SG4 run on HfTiRuN3 (I4mm, tetragonal) finished: energy of formation = -1.10 eV/atom
SOGGA run on ZrMoRu (I4mm, tetragonal) finished: energy of formation = -0.06 eV/atom